Calculated properties

Crystal, Symmetry, Case, Method, Result
Sr2AgSn, P4/mmm, -, r2SCAN, interband ε2 at 3 eV 6.9; interband ε2 at 5 eV 3.7
CsLuMnS3, Cmcm, -, r²SCAN+rVV10, "b-axis hole mass mh,b 4.6 mₑ; effective hole mass along the crystallographic c axis 4.8 mₑ; effective hole mass parallel to a 5.6 mₑ"
K5PdO2I, P4/mmm, -, r²SCAN+rVV10 shifted to the HSE06 gap, long-wavelength refractive index 1.89; high-frequency relative permittivity 3.57; index of refraction at 589 nm 2.08; birefringence in the long-wavelength limit 0.066; birefringence Δn at 589 nm 0.249; direct optical absorption onset E_onset at 1 μm⁻¹ 1.91 eV
BaLaCuTe3, P2_1/m, -, r²SCAN+rVV10, avg. Bader charge (Ba) 1.41 e; avg. Bader charge (La) 1.73 e; avg. Bader charge (Cu) 0.18 e; avg. Bader charge (Te) -1.11 e
LaMoO4F, P21/c, -, r2SCAN, r2SCAN band gap before spin-orbit correction 4.38 eV
YMgInGa, Pmmm, -, r2SCAN, 44 component of the elastic stiffness tensor in Voigt notation 53.8 GPa; 55 component of the elastic stiffness tensor in Voigt notation 54.2 GPa; 66 component of the elastic stiffness tensor in Voigt notation 51.1 GPa
Ca2MgSbO6, P2_1/c, -, r2SCAN, ΔHf -2.46 eV/atom
La2Pt12Ga7, P-6, -, r2SCAN, average volume per atom 17.1 Å³/atom
ScZr11, P6/mmm, -, r2SCAN, free-carrier plasma frequency 2.38 eV; RMS Fermi velocity 2.41 ×10⁵ m/s; resistivity–mean free path product (ρλ) 22.9 ×10⁻¹⁶ Ω m²; min. plasma freq. 2.25 eV; ħω_p (max) 2.60 eV; resistivity scaling figure of merit ρλ for the best axis 21.3 ×10⁻¹⁶ Ω m²
MgIr3In2, P4/mmm, -, r2SCAN, density of states at the Fermi level 0.20 per eV per atom
Yb3Ir4Ge13, Pm-3n, 193Ir Mössbauer spectroscopy, r2SCAN, Ir Mössbauer shift δ (w.r.t. Ir metal) -0.09 mm/s
Ta2Rh2Pt, C2/m, -, r2SCAN, 5d orbital population per Ta atom (occupied states) 3.9; barycentre of the filled part of the Ta 5d band referenced to the Fermi energy -3.00 eV; 4d orbital population per Rh atom (occupied states) 8.2; barycentre of the filled part of the Rh 4d band referenced to the Fermi energy -3.03 eV; 5d orbital population per Pt atom (occupied states) 8.8; barycentre of the filled part of the Pt 5d band referenced to the Fermi energy -4.28 eV